DFT results

## Si, niobium interstitial defect (Nb_i), charge 0, spin 1/2, about C3v symmetry, nucleus: Si with 4 Si at 2.35 to 2.48 Å and 1 Nb at 2.74 Å, 2.74 Å from the atom with the most spin, mean of 3 alike
HSE06 results
remark: sensitive to the k-mesh
spin density integrated over the atom's Voronoi cell: 0.072 electrons
Ns↑ − Ns↓ in the atom's PAW sphere: 0.001 electrons
atomic p spin population ρp (PAW sphere): 0.027 electrons